DFT results

At the optB88-vdW//rev-vdW-DF2 level, Si2H6(ads) → SiH3SiH2(ads) + H(ads) on tetragonal MoSi2(112) (Si termination, Si precoverage 16.9 nm⁻²) (slab area 1.24 × 10⁻¹⁴ cm² per cell) (remark: the same calculation in rev-vdW-DF2 missed its lab check on clean surfaces' barriers; the surface itself rearranges; the layer rearranges into a lower form than its reference; the layer has a lower arrangement that the search missed; counts from the reactant's rearranged layer) shows an activation barrier relative to the adsorbed reactant of 0.35 eV and an E_a,rev (from separately adsorbed products) of 1.67 eV.
According to rev-vdW-DF2, a parallel bilayer of MoS2 midway between AbA BcB and AbA CaC stacking (at +4% biaxial strain, sites lettered from the bottom, anions in capitals) (remark: not checked against measurements; sensitive to the choice of valence shells) has an energy measured from that of the AbA BcB registry of 18.83 meV per unit cell and an interlayer distance between facing atomic planes of 3.077 angstrom.
According to PBEsol ΔSCF on r2SCAN+rVV10 geometries, a C atom (in CH3O2S; bonded to 3 H and S) of reacted MeSO3H (split into CH3O2S (on Ti) and OH (on Ti)) on bare TiN(100) (coverage 0.86 per nm²) (remark: its lab check passed, but had no case like this; other products may be lower; the hole is probably overscreened in this small cell) has a C 1s core-level binding energy relative to E_F (calibrated against one experimental peak) of 285.89 eV.
According to DFT-r2SCAN, an O atom (bonded to 2 Ga and 1 Zn; 3.18 Å from the defect) at an O vacancy holding one H (charge +1; as H on metal; the missing O was bonded to 2 Ga and 1 Zn; nearest metals Ga at 1.8 Å, Ga at 2.0 Å, Zn at 2.7 Å, Zn at 2.9 Å and Zn at 3.2 Å) in a-InGaZnO4 (cooling rate 3 K/ps) (remark: not checked against measurements; a learned potential made the glass; without the cell's charged background, about 0.2 eV higher per unit of positive charge; with the core hole its sign may differ) has an initial-state ΔBE(O 1s) vs. the O mean in the defect-free film of 0.00 eV and an O 1s BE shift (initial state only, same atom, defective minus pristine) of -0.02 eV.